DFT results

compound; symmetry; case; theory; result
C4Cl6; No. 12; -; r2SCAN+D3(BJ); E_f 0.1 eV atom⁻¹
SrGe2I6; No. 12; +2% biaxial strain in the (001) plane, other dimensions held; hybrid DFT (HSE06); calculated bandgap 2.9 eV